{"compound": "bare (100)-oriented germanium surface with asymmetric dimers in a primitive (2×2) pattern", "system": "Cl atom (in Cl3Ti; bonded to Ti; Cl-Ti 2.17 Å) of the adsorbed product of the step TiCl4 → TiCl3* + Cl*, at a coverage of 0.78/nm²", "method": "PBEsol ΔSCF on r²SCAN+rVV10 geometries", "remark": "not checked against measurements; the product may have lower forms; less sure, as electrons probably drifted into a level that the hole pulls down", "chemical shift ΔEb of the chlorine 2p3/2 binding energy relative to chlorine bonded to titanium in TiCl4 vapour [eV]": -2.60}
{"compound": "bare zinc-blende ZnS(110)", "system": "Cl atom (in Cl3Si; bonded to Si, and to Zn of the surface) of reacted SiCl4 (split into Cl3Si (on S and Zn) and Cl (on Zn)), coverage 0.82 per nm²", "method": "r²SCAN ΔSCF on r²SCAN+rVV10 geometries", "remark": "not checked against measurements; other products may be lower", "chemical shift ΔEb of the chlorine 2p3/2 binding energy relative to chlorine bonded to silicon in SiCl4 vapour [eV]": -1.47, "initial-state contribution to the chlorine 2p3/2 chemical shift from chlorine bonded to silicon in SiCl4 vapour [eV]": 0.29, "screening contribution to the Cl 2p3/2 binding energy shift with respect to Cl bound to Si in gaseous SiCl4 [eV]": -1.76}
{"compound": "amorphous HfO2 bearing 6.7 fluorine atoms per square nanometer", "system": "Cl atom (bonded to Si, and to Hf of the surface) of intact adsorbed SiCl4, at a coverage of 0.84/nm²", "method": "HSE06 ΔSCF on r²SCAN+rVV10 geometries", "remark": "not checked against measurements; one small patch, and a learned potential made the glass; the surface is metastable, as it has a lower form; at best metastable, as a reacted form is lower", "chemical shift ΔEb of the chlorine 2p3/2 binding energy relative to chlorine bonded to silicon in SiCl4 vapour [eV]": -0.03}
{"compound": "bare CoSi2(111), ending in a Si-Co-Si trilayer", "system": "Cl atom (bonded to Si of the surface) of reacted WOCl4 (split into Cl2OW (on Co and Si), Cl (on Si) and Cl (on Co and Si)), coverage 0.91 per nm²", "method": "r²SCAN ΔSCF on r²SCAN+rVV10 geometries", "remark": "not checked against measurements; other products may be lower", "ΔBE(Cl 2p3/2) vs. Cl bonded to W in WOCl4(g) (adsorbate-free surface work function Φ added) [eV]": -1.69, "Cl 2p3/2 BE shift, initial-state part (adsorbate-free surface WF added, reference: Cl bonded to W in gas-phase WOCl4) [eV]": -0.17, "electronic relaxation part of the work-function-corrected chlorine 2p3/2 XPS shift vs. Cl attached to W in WOCl4 vapour (Φ of the adsorbate-free surface added) [eV]": -1.52}
{"compound": "pristine Ru(0001)", "system": "Cl atom (in Cl3Si; bonded to Si) of the adsorbed product of the step SiCl4 → SiCl3* + Cl*, at a coverage of 0.99/nm²", "method": "r²SCAN ΔSCF on r²SCAN+rVV10 geometries", "remark": "not checked against measurements; the product may have lower forms", "ΔBE(Cl 2p3/2) vs. Cl bonded to Si in SiCl4(g) (adsorbate-free surface work function Φ added) [eV]": -2.51, "Cl 2p3/2 BE shift, initial-state part (adsorbate-free surface WF added, reference: Cl bonded to Si in gas-phase SiCl4) [eV]": -0.27, "electronic relaxation part of the work-function-corrected chlorine 2p3/2 XPS shift vs. Cl attached to Si in SiCl4 vapour (Φ of the adsorbate-free surface added) [eV]": -2.24}
{"compound": "pristine Cu2O (111) facet", "system": "Cl atom (in ClH2Si; bonded to Si, and to Cu of the surface) of reacted SiH2Cl2 (split into ClH2Si (on Cu and O) and Cl (on Cu)), at a coverage of 0.81/nm²", "method": "PBEsol ΔSCF on r²SCAN+rVV10 geometries", "remark": "not checked against measurements; another termination may be more stable; the surface is metastable, as it has a lower form; includes a rearrangement of the slab; other products may be lower", "chemical shift ΔEb of the chlorine 2p3/2 binding energy relative to chlorine bonded to silicon in SiH2Cl2 vapour [eV]": -1.15}
{"compound": "hydroxylated anatase TiO2(001) at a terminal OH coverage of 4.7 nm⁻²", "system": "Cl atom (bonded to Hf) of intact adsorbed HfCl4, at a coverage of 0.78/nm²", "method": "HSE06 ΔSCF on r²SCAN+rVV10 geometries", "remark": "not checked against measurements; the real surface's full reconstruction is left out", "chemical shift ΔEb of the chlorine 2p3/2 binding energy relative to chlorine bonded to hafnium in HfCl4 vapour [eV]": -1.93}
{"compound": "Ir(111)-(2×2)-O (θ = 1/4, fcc sites)", "system": "Cl atom (in Cl4Mo; bonded to Mo, and to Ir of the surface; Cl-Mo 2.50 Å, Cl-surface Ir 2.40 Å; one of 2 alike) of reacted MoCl5 (split into Cl4Mo (on Ir and O) and Cl (on Ir)), at a coverage of 0.98/nm²", "method": "r²SCAN ΔSCF on r²SCAN+rVV10 geometries", "remark": "not checked against measurements; other products may be lower", "ΔBE(Cl 2p3/2) vs. Cl bonded to H in HCl(g) (adsorbate-free surface work function Φ added) [eV]": -3.61, "Cl 2p3/2 BE shift, initial-state part (adsorbate-free surface WF added, reference: Cl bonded to H in gas-phase HCl) [eV]": 0.89, "electronic relaxation part of the work-function-corrected chlorine 2p3/2 XPS shift vs. Cl attached to H in HCl vapour (Φ of the adsorbate-free surface added) [eV]": -4.50}
{"compound": "adsorbate-free wurtzite-type ZnO(10-10)", "system": "Cl atom (in Cl2Ti; bonded to Ti, and to Zn of the surface) of the adsorbed product of the step TiCl3* → TiCl2* + Cl* (earlier: TiCl4 dissociates at its bond to Cl), at a coverage of 0.75/nm²", "method": "PBEsol ΔSCF on r²SCAN+rVV10 geometries", "remark": "not checked against measurements; the product may have lower forms", "chemical shift ΔEb of the chlorine 2p3/2 binding energy relative to chlorine bonded to titanium in TiCl4 vapour [eV]": -2.22}
{"compound": "pristine Cu(111)", "system": "Cl atom (bonded to W) of intact adsorbed WCl5, at a coverage of 1.14/nm²", "method": "PBEsol ΔSCF on r²SCAN+rVV10 geometries", "remark": "not checked against measurements; may be in another magnetic state; a charge-transfer final state, so the main line may lie higher", "ΔBE(Cl 2p3/2) vs. Cl bonded to H in HCl(g) (adsorbate-free surface work function Φ added) [eV]": -4.90}
{"compound": "pristine GaAs (110) facet", "system": "Cl atom (bonded to Ti, and to Ga of the surface; one of 2 alike) of intact adsorbed TiCl4, at a coverage of 0.74/nm²", "method": "HSE06 ΔSCF on r²SCAN+rVV10 geometries", "remark": "not checked against measurements", "chemical shift ΔEb of the chlorine 2p3/2 binding energy relative to chlorine bonded to titanium in TiCl4 vapour [eV]": -2.31}
{"compound": "(111) facet of MgO, hydroxylated to 13.1 bridging OH per nm²", "system": "Cl atom (bonded to Si; accepting 2 H bonds from O; Cl-Si 2.39 Å) of intact adsorbed SiH2Cl2, at a coverage of 1.09/nm²", "method": "r²SCAN ΔSCF on r²SCAN+rVV10 geometries", "remark": "not checked against measurements; at best metastable, as a reacted form is lower; a bond of the surface opens", "chemical shift ΔEb of the chlorine 2p3/2 binding energy relative to chlorine bonded to silicon in SiH2Cl2 vapour [eV]": -5.42, "initial-state contribution to the chlorine 2p3/2 chemical shift from chlorine bonded to silicon in SiH2Cl2 vapour [eV]": -4.09, "screening contribution to the Cl 2p3/2 binding energy shift with respect to Cl bound to Si in gaseous SiH2Cl2 [eV]": -1.33}
{"compound": "clean α-Al2O3(0001) slab", "system": "Cl atom (bonded to W, and to Al of the surface; one of 2 alike) of intact adsorbed WOCl4, at a coverage of 0.73/nm²", "method": "r²SCAN ΔSCF on r²SCAN+rVV10 geometries", "remark": "not checked against measurements; partly dissociated, with a bond stretched by over 18%; at best metastable, as a reacted form is lower; a bond of the surface opens", "chemical shift ΔEb of the chlorine 2p3/2 binding energy relative to chlorine bonded to tungsten in WOCl4 vapour [eV]": -1.31, "initial-state contribution to the chlorine 2p3/2 chemical shift from chlorine bonded to tungsten in WOCl4 vapour [eV]": -0.81, "screening contribution to the Cl 2p3/2 binding energy shift with respect to Cl bound to W in gaseous WOCl4 [eV]": -0.50}
{"compound": "pristine Al(111)", "system": "Cl atom (bonded to Al of the surface) of the adsorbed product of the step TiCl4 → TiCl3* + Cl*, at a coverage of 0.91/nm²", "method": "PBEsol ΔSCF on r²SCAN+rVV10 geometries", "remark": "not checked against measurements; the product may have lower forms", "ΔBE(Cl 2p3/2) vs. Cl bonded to Ti in TiCl4(g) (adsorbate-free surface work function Φ added) [eV]": -3.74}
{"compound": "bare GaN(10-10)", "system": "Cl atom (bonded to Ga of the surface) of reacted Cl2 (split into Cl (on N) and Cl (on Ga)), coverage 1.01 per nm²", "method": "r²SCAN ΔSCF on r²SCAN+rVV10 geometries", "remark": "not checked against measurements; other products may be lower", "BE(Cl 2p3/2) − BE(Cl 2p3/2, Cl bonded to Cl in Cl2 gas) [eV]": -4.52, "initial-state Cl 2p3/2 CLS vs Cl bonded to Cl in Cl2(g) [eV]": -2.49, "final-state term of the Cl 2p3/2 CLS (ref. Cl bound to Cl in gas-phase Cl2) [eV]": -2.03}
{"compound": "pristine TiN (100) facet", "system": "Cl atom (bonded to Ti of the surface) of reacted PCl3 (split into Cl2P (on Ti) and Cl (on Ti)), at a coverage of 0.86/nm²", "method": "r²SCAN ΔSCF on r²SCAN+rVV10 geometries", "remark": "not checked against measurements; other products may be lower", "ΔBE(Cl 2p3/2) vs. Cl bonded to P in PCl3(g) (adsorbate-free surface work function Φ added) [eV]": -5.66, "Cl 2p3/2 BE shift, initial-state part (adsorbate-free surface WF added, reference: Cl bonded to P in gas-phase PCl3) [eV]": -3.40, "electronic relaxation part of the work-function-corrected chlorine 2p3/2 XPS shift vs. Cl attached to P in PCl3 vapour (Φ of the adsorbate-free surface added) [eV]": -2.26}
{"compound": "α-cristobalite SiO2(101) with 4.9 single silanols per nm²", "system": "Cl atom (in C2H5Cl3W; bonded to W; accepting an H bond from O; one of 3 alike) of the adsorbed product of the step O-WCl4* + BEt3 → O-WEtCl3* + BEt2Cl (earlier: WCl5 binds at O-H and loses Cl as HCl), coverage 0.61 per nm²", "method": "r²SCAN ΔSCF on r²SCAN+rVV10 geometries", "remark": "not checked against measurements; the product may have lower forms", "chemical shift ΔEb of the chlorine 2p3/2 binding energy relative to chlorine bonded to hydrogen in HCl vapour [eV]": -2.61, "initial-state contribution to the chlorine 2p3/2 chemical shift from chlorine bonded to hydrogen in HCl vapour [eV]": -0.21, "screening contribution to the Cl 2p3/2 binding energy shift with respect to Cl bound to H in gaseous HCl [eV]": -2.40}
{"compound": "θ-TaN(0001), with a full layer of NH in the places of the next N", "system": "Cl atom (in Cl3Ta; bonded to Ta; accepting an H bond from N; Cl-Ta 2.51 Å) of the adsorbed product of the step N-TaCl4* + H → N-TaCl3* + HCl (earlier: TaCl5 binds at N-H and loses Cl as HCl), coverage 1.12 per nm²", "method": "PBEsol ΔSCF on r²SCAN+rVV10 geometries", "remark": "not checked against measurements; an idealized termination; the program warned about the relaxation's electronic state; the slab is probably too thin, so it may be 0.4 eV off; the product may have lower forms", "ΔEB(Cl 2p3/2) + Φ(adsorbate-free surface), relative to the average over 5 Cl bonded to Ta in gaseous TaCl5 [eV]": -5.56}
{"compound": "clean m-ZrO2(-111)", "system": "Cl atom (bonded to Si, and to Zr of the surface; Cl-Si 2.20 Å, Cl-surface Zr 2.71 Å) of intact adsorbed SiHCl3, at a coverage of 0.75/nm²", "method": "HSE06 ΔSCF on r²SCAN+rVV10 geometries", "remark": "not checked against measurements; at best metastable, as a reacted form is lower", "chemical shift ΔEb of the chlorine 2p3/2 binding energy relative to chlorine bonded to silicon in SiHCl3 vapour [eV]": -2.05}
{"compound": "pristine Ta(110)", "system": "Cl atom (in Cl4W; bonded to W, and to 3 Ta of the surface; one of 4 alike) of the adsorbed product of the step WCl5 → WCl4* + Cl*, at a coverage of 0.81/nm²", "method": "RPBE ΔSCF on r²SCAN+rVV10 geometries", "remark": "not checked against measurements; the product may have lower forms", "ΔBE(Cl 2p3/2) vs. Cl bonded to H in HCl(g) (adsorbate-free surface work function Φ added) [eV]": -2.52}
{"compound": "pristine Mo(110)", "system": "Cl atom (bonded to 3 Mo of the surface; one of 4 alike) of reacted WCl6 (split into Cl2W (on Mo) and 4 × Cl (on Mo)), at a coverage of 0.89/nm²", "method": "PBEsol ΔSCF on r²SCAN+rVV10 geometries", "remark": "not checked against measurements; other products may be lower", "ΔBE(Cl 2p3/2) vs. Cl bonded to W in WCl6(g) (adsorbate-free surface work function Φ added) [eV]": -1.52}
{"compound": "InGaZnO4 (amorphous, 6.9 surface OH per nm²)", "system": "Cl atom (in Cl3HOTa; bonded to Ta) of the adsorbed product of the step O-TaCl4* + H2O → O-TaCl3(OH)* + HCl (earlier: TaCl5 binds at O-H and loses Cl as HCl), at a coverage of 0.86/nm²", "method": "PBEsol ΔSCF on r²SCAN+rVV10 geometries", "remark": "not checked against measurements; one small patch, and a learned potential made the glass; the surface is metastable, as it has a lower form; the product may have lower forms", "Cl 2p3/2 binding energy shift with respect to the mean Cl bonded to Ta in the free TaCl5 molecule (5 atoms) [eV]": -2.00}
{"compound": "β-Si3N4(0001) with 6.0 NH2 and 6.0 NH per nm²", "system": "Cl atom (in Cl3H5HfN3Ti; bonded to Ti; accepting 2 H bonds from N) of the adsorbed product of the step Hf-N-H* + TiCl4 → Hf-N-TiCl3* + HCl (earlier: HfCl4 binds at N-H and loses Cl as HCl, then NH3 replaces the grafted group's Cl with NH2, releasing HCl (three times)), coverage 0.67 per nm²", "method": "PBEsol ΔSCF on r²SCAN+rVV10 geometries", "remark": "not checked against measurements; the product may have lower forms", "chemical shift ΔEb of the chlorine 2p3/2 binding energy relative to chlorine bonded to titanium in TiCl4 vapour [eV]": -4.67}
{"compound": "bare Co(0001)", "system": "Cl atom (in ClHSi; bonded to Si) of reacted SiH3Cl (split into ClH2Si (on Co) and H (on Co)), coverage 1.19 per nm²", "method": "r²SCAN ΔSCF on r²SCAN+rVV10 geometries", "remark": "not checked against measurements; other products may be lower", "ΔBE(Cl 2p3/2) vs. Cl bonded to Si in SiH3Cl(g) (adsorbate-free surface work function Φ added) [eV]": -1.82, "Cl 2p3/2 BE shift, initial-state part (adsorbate-free surface WF added, reference: Cl bonded to Si in gas-phase SiH3Cl) [eV]": 0.78, "electronic relaxation part of the work-function-corrected chlorine 2p3/2 XPS shift vs. Cl attached to Si in SiH3Cl vapour (Φ of the adsorbate-free surface added) [eV]": -2.60}
{"compound": "Ta2O5 (amorphous, 4.7 surface OH per nm²)", "system": "Cl atom (in AlCl2; bonded to Al; accepting an H bond from O) of the adsorbed product of the step O-H* + AlCl3 → O-AlCl2* + HCl, at a coverage of 0.79/nm²", "method": "PBEsol ΔSCF on r²SCAN+rVV10 geometries", "remark": "not checked against measurements; one small patch, and a learned potential made the glass; the surface is metastable, as it has a lower form; the product may have lower forms", "chemical shift ΔEb of the chlorine 2p3/2 binding energy relative to chlorine bonded to aluminum in AlCl3 vapour [eV]": -3.28}
{"compound": "bare bixbyite In2O3(111)", "system": "Cl atom (in Cl4Ta; bonded to Ta; one of 2 alike) of reacted TaCl5 (split into Cl4Ta (on In and O) and Cl (on In)), coverage 0.56 per nm²", "method": "PBEsol ΔSCF on r²SCAN+rVV10 geometries", "remark": "not checked against measurements; other products may be lower", "Cl 2p3/2 binding energy shift with respect to the mean Cl bonded to Ta in the free TaCl5 molecule (5 atoms) [eV]": -2.10}